Simulation summary

formula	system	functional	remark	product-state length of the newly formed Mo–H bond [Å]
amorphous HfO2 with 6.7 OH per nm², carrying the product of Mo(cht)(CO)3 → Mo(cht)(CO)2* + CO	reaction Mo(cht)(CO)2* + H2 → Mo(cht)(CO)(H2)* + CO (with further changes of bonds), 1.19 nm² cell	r²SCAN+rVV10	one patch of a glass that a learned potential made; other bonds change too; the precursor's own reaction is doubtful; the reference surface relaxed to a lower form; the surface rearranged as it relaxed	1.78